DFT results

[r²SCAN+rVV10+SOC] ZrTa2C3 (C2/c), (010) surface, 4.8 Å film: calculated band gap = 0.0 eV
[r²SCAN+D4+SOC] Tl2HgSe2 (P21/c), neutral Hg interstitial, 30-atom cell, from the pure elements (remark: doubtful: it includes the strain energy of another functional's geometry): formation energy = 0.9 eV